Simulation summary

rhombohedral Br6CsIn2Y (R3) was studied in r2SCAN + SOC, where its VB spin splitting equals 7 meV, its spin-splitting parameter α of the valence band equals 0.12 eV Å and its conduction-electron spin splitting equals 69 meV.
C13H13BrN2O5 (P21) was studied in r2SCAN + SOC, where its VB spin splitting equals 0.00 meV and its conduction-electron spin splitting equals 0.00 meV.
orthorhombic Cl4Cu2LiRb (I222) was studied in r2SCAN + SOC, where its VB spin splitting equals 1 meV, its spin-splitting parameter α of the valence band equals 0.05 eV Å and its conduction-electron spin splitting equals 0.00 meV.
monoclinic F8SiSn2 (C2/m) was studied in r2SCAN + SOC, where its VB spin splitting equals 0.00 meV, its spin-splitting parameter α of the valence band equals 0.00 eV Å, its conduction-electron spin splitting equals 0.00 meV and its coefficient α of the linear-in-k spin splitting in the conduction band equals 0.00 eV Å.